Calculated properties

## orthorhombic PbSnS₂ (Pmm2)
MACE-MPA-0 (machine-learned potential) results
average volume per atom: 26.6 Å³/atom

## monoclinic WMn₃O₈ (C2/m)
r²SCAN results
remark: doubtful: it includes the strain energy of another functional's geometry
E_f: -2.14 eV per atom